Simulation summary

At the DFT-PBEsol level, Y4SO5 [P21212] (remark: doubtful: the cell and its end members may not have kept one structure) shows an energy of mixing from Y2O3 and Y2S3 in the Pbcn structure of 59.47 meV/atom.